Formula, Symmetry, Case, Method, Remark, Result
ordered Ga0.5Al0.5P0.25Sb0.25As0.5, Fmm2, -, DFT-r2SCAN, -, mean electronic relative permittivity 10.23; long-wavelength refractive index (mean over directions) 3.198
CoRhSi4, P4/mmm, -, PET-OMAD-S (machine-learned potential), -, bulk modulus 171 GPa
ClHIK, Pm, under an applied pressure of 2 GPa, DFT (LDA), -, volume 24.7 Å³/atom
ordered Sn0.6Si0.3Ge0.1, R3m, under an applied pressure of 4.5 GPa, DFT-r2SCAN, -, lattice constant a 4.247 Å; lattice constant c 52.13 Å; density 5.318 g/cm³; mean distance to the nearest neighbour 2.536 Å; shortest distance from Si to its first shell of neighbours 2.360 Å; longest distance from Si to its first shell of neighbours 2.582 Å
Bi3GaMn2, P-4m2, -, PET-OMat-S (machine-learned potential), -, lowest optical phonon at the zone centre (negative if imaginary) 15.44 cm⁻¹
Ga3Se2Te, Cm, "(001) plane strained biaxially by +1%, remaining dimensions unchanged", r²SCAN+D3(BJ), without LO-TO splitting, highest zone-center phonon frequency 299 cm-1
Cu2RhTa, I-4m2, -, DFT-HSE06, -, computed band gap 0.00 eV
ordered Mg2Sn0.5Ge0.5O4, F-43m, -, PET-OMAD-S (machine-learned potential), -, mean lattice thermal conductivity at 300 K 17.02 W/(m K); mean lattice thermal conductivity at 300 K with a single isotope of each element 17.56 W/(m K)
Be3N2, P6_3/mmc, +1.2% equibiaxial strain in (0001), DFT-HSE06, -, strain normal to the (0001) plane -0.410 %
ordered LiIn0.5Al0.5Se0.5S1.5, P1, -1.6% equibiaxial strain in (001), DFT-HSE06, -, computed band gap 3.77 eV
BiNa2O4Y, P2/m, -, WC, -, formation energy -2.25 eV/atom
Ag2BaF8Ti, P2/m, +0.75% equibiaxial strain in (100), PBEsol+U, -, volume 15.5 Å³/atom